Pd₈Al₂₁ in I4₁/a, #88 by r²SCAN => G 60 GPa, modulus of elasticity in tension 156 GPa
Sc₃InO₆ in R3̄, #148 by r²SCAN => G 75.3 GPa, modulus of elasticity in tension 198 GPa
Hf₃BN₂ in Immm, #71 by PBEsol => G 177 GPa, modulus of elasticity in tension 427 GPa
Fe₂Co₂Ge in R3̄m, #166 by r²SCAN => G 89 GPa, modulus of elasticity in tension 229 GPa
inverse spinel Zn₂SnO₄ in P4₁22, #91 by r²SCAN => G 65 GPa, modulus of elasticity in tension 172 GPa
cubic SrZrO₃ by r²SCAN => G 98 GPa, modulus of elasticity in tension 245 GPa [expt.: SrZrO3 (perovskite, Pnma): Young's modulus 170 GPa]
NiAs-type RhBi in P63/mmc by r²SCAN+rVV10 => G 48 GPa, modulus of elasticity in tension 130 GPa
In₁₂V₃ReO₂₈ in Imm2, #44 by r²SCAN => G 71 GPa, modulus of elasticity in tension 186 GPa
Sr(OH)I in Pnma by r²SCAN => G 13 GPa, modulus of elasticity in tension 33 GPa
Ba₉In₃O₂ in P3̄m1, #164 by r²SCAN+rVV10 => G 9 GPa, modulus of elasticity in tension 24 GPa
Sc₁₂C₅N in C2/m, #12 by r²SCAN => G 40 GPa, modulus of elasticity in tension 104 GPa
stannite Cu₂HgSiTe₄ by r²SCAN => G 24 GPa, modulus of elasticity in tension 63 GPa
Ba₂LaBiO₆ in C2/m, #12 by r²SCAN+rVV10 => G 43 GPa, modulus of elasticity in tension 115 GPa
W₂B in I4/mcm, #140 by r²SCAN => G 171 GPa, modulus of elasticity in tension 442 GPa
Cu3TiS4 in I-42m by r²SCAN+rVV10 => G 13 GPa, modulus of elasticity in tension 38 GPa
MgHfIr₂ in Fm3̄m, #225 by PBEsol => G 102 GPa, modulus of elasticity in tension 262 GPa